Computed values

| compound | system | functional | remark | result |
|---|---|---|---|---|
| OH-terminated α-Al2O3(0001) with 15.3 bridging OH nm⁻² | band of the O-H stretch of weakly hydrogen-bonded OH bonded to two Al (the higher in wavenumber of 2 such; one mode per cell) at the reacting site before the step O-SiMe3* + AlMe3 → O-AlMe2* + SiMe4 (earlier: SiMe3(NMe2) binds at O-H and loses NMe2 as HNMe2), 1.4 nm² cell | rev-vdW-DF2 | not checked against measurements | IR intensity per cell with the field normal to the surface 53 km/mol |
| (101) face of alpha-cristobalite SiO2 carrying 4.9 hydroxyls per square nanometre as single silanols | B atom (bonded to 3 I, and to O of the surface) of intact adsorbed BI3, coverage 0.61 per nm² | HSE06 ΔSCF on r2SCAN+rVV10 geometries | its lab check passed, but had no case like this | binding energy E_b of the boron 1s level with respect to the vacuum level of the surface without adsorbates (calibrated to one measured line) 198.04 eV |
| gaseous Co(OAc)2 | name: bis(acetato)cobalt | G0W0@ωB97X-D3(BJ)//ωB97X-D3(BJ) | not checked against measurements | binding energy of occupied level 25, counted from the highest, with levels of like energy grouped 24.4 eV; binding energy of occupied level 26, counted from the highest, with levels of like energy grouped 30.3 eV; binding energy of occupied level 27, counted from the highest, with levels of like energy grouped 33.5 eV |
| amorphous InGaZnO4 with 6.9 OH per nm² | surface Ga atom (bonded to 4 O; 1.7 Å below the adsorbate-free surface's top heavy atom) beside the adsorbed product of the step O-In(acac)2* + H2O → O-In(OH)(acac)* + Hacac (earlier: In(acac)3 binds at O-H and loses acac as Hacac), coverage 0.86 per nm² | r2SCAN ΔSCF on r2SCAN+rVV10 geometries | its lab check passed, but had no case like this; one small patch, and a learned potential made the glass; the surface is metastable, as it has a lower form; its calibration, in a metal, may not carry over; the product may have lower forms | binding energy E_b of the gallium 2p3/2 level with respect to the vacuum level of the surface without adsorbates (calibrated to one measured line) 1121.55 eV |
| AlCl3* → AlCl2* + Cl* on Br-precovered, Al-terminated Al3Ti(110) (8.6 Br/nm²) | 1.4 nm² cell | harmonic transition-state theory on rev-vdW-DF2 | this method missed its lab check on clean surfaces' barriers; the surface itself rearranges; the layer has a lower arrangement that the search missed; the layer rearranges into a higher form than its reference, and a lower one may exist; may include a further rebuilding of the surface; only an estimate, as no saddle converged; may be too fast, as any rise to the separated fragments isn't counted | log10(k_f/s⁻¹) at 200 °C 0.2; log10(k_f/s⁻¹) at 300 °C 2.2; log10(k_f/s⁻¹) at 400 °C 3.6 |
| fourth intermediate in the aqueous cleavage of the Si-N bond of Si(NH2)F2-N(SiH3)2 (a cluster model of silicon nitride) by H3PO4 with H3O⁺ | 3 further explicit waters, etchant at 1 mol/L, its parts already together, associative path; at this point: adduct | B3LYP-D4/C-PCM | - | internuclear distance of the scissile Si–N bond to the leaving group 1.956 Å |
| amorphous SiO2 on amorphous InGaZnO4 (model 2) | Si atom (bonded to 3 O at 1.59 to 1.64 Å and 1 F at 1.62 Å; bonded to the added F; 0.5 Å into the amorphous SiO2 from the interface) at an O vacancy with added H and F (charge +2; 0.9 Å into the amorphous InGaZnO4 from the interface) in a stack | HSE06 ΔSCF | atoms' shifts narrowly missed their lab check; one small model of the interface; the frozen core made Si's shifts 12% too large in test molecules | core-level shift (CLS) of Si 2p from its mean binding energy inside the pristine (defect-free) amorphous SiO2 1.51 eV |
| cleavage of SiH2I2* into SiH2I* + I* on a δ-Ni2Si(100) slab (cell axes b < a < c) terminated by Ni and pre-covered by 13.4 Si per nm² | 1.05 nm² cell | harmonic transition-state theory on RPBE//rev-vdW-DF2 | the surface itself rearranges; the saddle is mainly another motion than the bond's breaking; the reactant is unbound in this method, so this means little | log10(k_f/s⁻¹) at 200 °C 8.7; log10(k_f/s⁻¹) at 300 °C 9.3; log10(k_f/s⁻¹) at 400 °C 9.8 |
| H_i in the interfacial region of Si2N2O on Si(001) | 1.0 Å into the Si from interface 1, bonded to 1 Si at charge +1, bonded to 1 Si at charge -1 | HSE06 | one site in one model | integrated spin density in charge state 0 1 μB; nearest-neighbour distance of the H atom (H–Si), q = 0 1.504 Å; atomic charge of H in the intrinsic atomic orbital basis, charge state 0 -0.16 e; maximum on-site spin moment from Hirshfeld partitioning, on Si, charge state 0 0.42 μB |
| In-Zn-O in the amorphous phase (In:Zn at. ratio 1:2) | 24 In atoms, defect-free, quenched sample 4 | r²SCAN | not checked against measurements; a learned potential made the glass | mean initial-state ΔE_B(In 1s) for the 14 sites with In–O coordination number 5 (zero at the mean of all In sites) 0.03 eV; mean initial-state ΔE_B(In 1s) for the 10 sites with In–O coordination number 6 (zero at the mean of all In sites) -0.04 eV |
| an O vacancy near the interface of amorphous ZrO2 on amorphous SiO2 | 5.6 Å into the amorphous SiO2 from interface 2, at a site bonded to 2 Si, Fermi level at the VBM of amorphous ZrO2, against O2 molecules | r²SCAN | one site in one model; includes a wider rearrangement of the stack; not converged with the cell's size; not checked against measurements | E^f (q = +2) 1.27 eV |
| breaking of the Si-O bond in a cluster model of SiO2, SiF3-OSiH3, on reaction with F⁻ in the aqueous phase | 6 further explicit waters, etchant at 1 mol/L, associative path | r2SCAN-D4/SMD//B3LYP-D4 | this method missed its lab check; the change with temperature is unreliable | log10 of the reaction rate per bond in 1/s from the Eyring equation at 80 °C with 1 M etchant 8.4 |
| HNMe2 adsorbed on GaN(0001), with H on three in four of the top Ga atoms | coverage 0.95 per nm², intact | r2SCAN+rVV10 | the slab has an unscreened polarization field; a bond of the surface opens | min. d(N–Ga), adsorbate N to surface Ga 2.10 Å; largest Δr(C–N) upon adsorption 0.033 Å; largest Δr(N–H) upon adsorption 0.012 Å; largest Δr(C–H) upon adsorption -0.011 Å |
| Zn substituting for Al at the (211) twin boundary in θ-CuAl2 | substituting on the most compressed Al site, one solute atom per 0.74 nm² | r²SCAN | not checked against measurements | solute segregation energy, referenced to a substitutional site in bulk CuAl2 (negative values favour segregation) -0.21 eV |
| AlN | titanium at the aluminum position complexed with germanium at the aluminum position (TiAl–GeAl), charge +1, spin 1/2, about Cs symmetry, nucleus: Ti with 4 N at 1.95 to 2.11 Å, part of the defect and with the most spin | HSE06 | transition-metal guests' couplings missed their lab check; much of the isotropic part may be the PAW potential's error; the orbital term is left out, and may be large | isotropic HFCC of titanium-47 37.5 MHz |
| bond cleavage in H2O* to yield OH* and H* on Ru(0001) with an acetylacetonate adlayer of 2.5 ligands nm⁻² | 1.59 nm² cell, acac: acetylacetonate | RPBE//rev-vdW-DF2 | - | activation barrier relative to the adsorbed reactant 1.03 eV; reverse activation energy relative to the separately adsorbed products 1.38 eV |